DFT results

* HfPtS2Se2 (Cm): rev-vdW-DF2 mean distance between the hafnium site and the 6 closest atoms 2.611 angstrom
* GaHgBr<sub>4</sub> (#2): PET-MAD-S 1.6+D3(BJ) (machine-learned potential) lowest optical phonon frequency at Γ (imaginary shown as negative) 25.62 1/cm
* HgCd<sub>4</sub>Se<sub>5</sub> (#160): MACE-MPA-0+D3(BJ) (machine-learned potential) (remark: without LO-TO splitting) highest Γ-point phonon frequency 191 1/cm
* AlInCu<sub>2</sub>O<sub>4</sub> (#10): PBEsol (remark: doubtful) mean electronic dielectric constant ε<sub>∞</sub> 5.496, direction-averaged n(0) 2.344
* Ba<sub>6</sub>SiGeO<sub>2</sub> (#44), under 2 GPa: HSE06 lowest optical phonon frequency at Γ (imaginary shown as negative) 11.34 1/cm
* Mg2STe (P3m1): PBEsol compression modulus 44 GPa
* Mg3Hf2ZrIr3In3 (Imm2): HSE06 D<sub>calc</sub> 11.29 g/cc, avg. NN distance r<sub>NN</sub> 2.836 angstrom, a-axis lattice constant 4.642 angstrom, lattice parameter b 13.93 angstrom, cell length c 6.565 angstrom, Zr–neighbour distance averaged over the 8 closest atoms 2.850 angstrom
* Ca2SSe (R-3m): PET-OMat-S (machine-learned potential) cell volume per atom 25 Å^3/atom